1. WSi(101) in P4/nmm: r2SCAN work function Φ 4.83 eV